{"compound": "F/AlN(0001) at θ = 0.75 F per surface Al", "system": "N atom (bonded to 2 C and Hf, and to Al of the surface; one of 2 alike) of intact adsorbed Hf(NMe2)4, surface concentration Γ = 1.00 nm⁻²", "method": "r2SCAN ΔSCF on r2SCAN+rVV10 geometries", "remark": "its lab check passed, but had no case like this; the slab has an unscreened polarization field; partly dissociated, with a bond stretched by over 18%; a bond of the surface opens", "final-state contribution to the N 1s core-level shift relative to the substrate peak [eV]": 0.31}